rubidium potassium silver antimonide RbK3Ag2Sb2 in Pm, No. 6, neutral Sb-on-Ag antisite defect, supercell size: 32 atoms, reference: pure elements; PBEsol (remark: doubtful); ΔEf: 0.50 eV